Calculated properties

According to DFT (r2SCAN), Ca2YAcNi8 (R3m) has a largest atomic moment of 0.13 μB, a magnetisation of 0.04 T and a size of the spin polarisation at Fermi level of 24 %.

At the DFT (r2SCAN) level, PrSmThAl4 (Imm2) (remark: 4f moments left out) shows a largest atomic moment of 0.21 μB, a magnetisation of 0.08 T, a size of the spin polarisation at Fermi level of 12 % and a lead of parallel spins over the best other order of 9 meV per magnetic atom.

At the DFT (r2SCAN) level, NiUC2 (P4/nmm) shows a largest atomic moment of 1.01 μB, a magnetisation of 0.47 T and a size of the spin polarisation at Fermi level of 38 %.

According to DFT (r2SCAN), Cu4EuAs2 (R-3m) has a largest atomic moment of 6.74 μB, a magnetisation of 0.71 T, a size of the spin polarisation at Fermi level of 41 % and a lead of parallel spins over the best other order of 5 meV per magnetic atom.

According to DFT (r2SCAN), A15 trivanadium silicide (remark: the magnetic order is undecided) has a largest atomic moment of 0.18 μB, a magnetisation of 0.17 T, a size of the spin polarisation at Fermi level of 32 % and a lead of parallel spins over the best other order of 4 meV per magnetic atom.

At the DFT (r2SCAN) level, UAu2Sn (I4/mmm) shows a largest atomic moment of 2.48 μB, a magnetisation of 0.00 T, a size of the spin polarisation at Fermi level of 0.0 % and a lead of parallel spins over the best other order of -42 meV per magnetic atom.

According to DFT (r2SCAN), LaNi3 (R-3m) has a largest atomic moment of 0.19 μB, a magnetisation of 0.06 T, a size of the spin polarisation at Fermi level of 53 % and a lead of parallel spins over the best other order of 0.0 meV per magnetic atom.

According to DFT (PBEsol), LaZrBi (I4/mmm) (remark: the magnetic order is undecided) has a largest atomic moment of 0.09 μB, a magnetisation of 0.04 T, a size of the spin polarisation at Fermi level of 28 % and a lead of parallel spins over the best other order of 3 meV per magnetic atom.

At the DFT (r2SCAN) level, GaCo2La2 (C2/c) shows a largest atomic moment of 1.07 μB, a magnetisation of 0.00 T, a size of the spin polarisation at Fermi level of 0.0 % and a lead of parallel spins over the best other order of -8 meV per magnetic atom.

According to DFT (r2SCAN), NiCoSi (Pnma) (remark: the magnetic order is undecided) has a largest atomic moment of 1.20 μB, a magnetisation of 0.00 T, a size of the spin polarisation at Fermi level of 0.0 % and a lead of parallel spins over the best other order of -2 meV per magnetic atom.

According to DFT (r2SCAN), V2Li4O5 (C2/m) has a largest atomic moment of 1.44 μB, a magnetisation of 0.00 T and a lead of parallel spins over the best other order of -50 meV per magnetic atom.

At the DFT (r2SCAN) level, MgZn2-type Ni3Mo2Si (remark: the magnetic order is undecided) shows a largest atomic moment of 0.42 μB, a magnetisation of 0.23 T, a size of the spin polarisation at Fermi level of 16 % and a lead of parallel spins over the best other order of 0.0 meV per magnetic atom.

According to r2SCAN+U, HgFe12O13Cl12 (Pm) has a largest atomic moment of 3.91 μB, a magnetisation of 0.00 T and a lead of parallel spins over the best other order of -107 meV per magnetic atom.

At the DFT (r2SCAN) level, Mo4BaAs2 (Cmmm) (remark: the magnetic order is undecided) shows a largest atomic moment of 0.14 μB, a magnetisation of 0.02 T, a size of the spin polarisation at Fermi level of 1 % and a lead of parallel spins over the best other order of 2 meV per magnetic atom.